When the (112̄0) surface plane of hexagonal-diamond Ge (12.0 Å layer with hydrogen surface passivation) is calculated with GGA-PBEsol, the electron affinity χ is 3.52 eV.
When the (001) surface plane of beta-TaNO (P2₁/c) (thickness t = 7.7 Å) is calculated with PBE0@PBE, the electron affinity χ is 4.09 eV.
We ran r2SCAN meta-GGA on the (010) surface plane of As₂STe₂ (Cm) (thickness t = 3.9 Å) and found that its electron affinity χ is 4.05 eV.
When the (110) surface of ZrSiO4 (I41/amd) (9.4 Å film) is calculated with LAK, the electron affinity χ is 3.41 eV.
When the (001) surface of zabuyelite (Li2CO3) (C2/c) (5.8 Å film) is calculated with PBE0@PBE, the electron affinity χ is 0.46 eV.
When the (100) surface of In2GaP3 (I-4m2) (6.1 Å film) is calculated with DFT-LDA, the electron affinity χ is 5.03 eV.
We ran HSE06@PBE on a free-standing 2D crystal of W₃S₅Se (Cm) (number of layers: 2) (remark: doubtful) and found that its electron affinity χ is 3.33 eV.
When the (111) surface plane of cubic Ag₂O (Pn3̄m) (thickness t = 11.1 Å) is calculated with PBE+D3(BJ), the electron affinity χ is 4.57 eV.
When the (110) surface of Pb5SeTe4 (I4/mmm) (12.8 Å film) is calculated with GGA-PBE, the electron affinity χ is 3.57 eV.
We ran GGA-PBE on the (101̄0) surface plane of Sc₂InN₃ (P3̄m1) (thickness t = 11.2 Å) and found that its electron affinity χ is 3.04 eV.
When the (110) surface plane of rock-salt ZnO (thickness t = 9.1 Å) is calculated with r2SCAN meta-GGA, the electron affinity χ is 4.80 eV. Measurements on ZnO (P63mc) find an electron affinity of 4.17 eV (conduction band minimum relative to vacuum).
We ran r2SCAN meta-GGA on the (110) surface of GeSiO4 (C2221) (15.2 Å film) and found that its electron affinity χ is 3.87 eV.
We ran PBEsol+D3 on a film, in (112̄0) orientation, of GaAlAs₂ (t_film ≈ 10 Å, surface ∥ parent {110}_cubic) and found that its electron affinity χ is 4.40 eV.
When the (112̄0) surface plane of 2H-AlP (thickness t = 7.8 Å) is calculated with PBEsol+D3(BJ), the electron affinity χ is 4.02 eV.
We ran GGA-PBEsol on the (010) surface of Ga2AlAs3 (Imm2) (18.1 Å film) and found that its electron affinity χ is 4.30 eV.
When the (100) surface plane of perovskite BaZrS₃ (thickness t = 3.5 Å) is calculated with GGA-PBEsol, the electron affinity χ is 4.13 eV.
We ran PBE+D3 on a film, in (101̄0) orientation, of InSb (with a thickness of about 12 Å) and found that its electron affinity χ is 3.86 eV.
We ran GGA-PBEsol on the (100) surface plane of K₅Cl₃Br₂ (Immm) (thickness t = 4.5 Å) and found that its electron affinity χ is 1.51 eV.
When the (110) surface plane of ZnSnSb₂ (I4̄2d) (thickness t = 8.8 Å) is calculated with SCAN, the electron affinity χ is 4.52 eV.
We ran PBEsol+D3(BJ) on the (10-10) surface of wurtzite AlN (P63mc) (10.8 Å film) and found that its electron affinity χ is 3.08 eV. In experiments on AlN (wurtzite, P63mc), the electron affinity is 1.9 eV (298 K).
When the (112̄0) surface plane of GaAlB₂N₄ (P3m1) (thickness t = 4.3 Å) is calculated with GGA-PBE, the electron affinity χ is 3.45 eV.
When the (11-20) surface of InGaAlP3 (P3m1) (6.0 Å film) is calculated with DFT-LDA, the electron affinity χ is 5.00 eV.
When a neutral Hf vacancy in a sheet of HfSSe (36-atom cell) is calculated with GGA-PBE, the electron affinity χ is 6.11 eV.
When a free-standing 2D crystal of InGaSSe (R3m) (1 monolayer) is calculated with rev-vdW-DF2 (remark: doubtful), the electron affinity χ is 4.79 eV.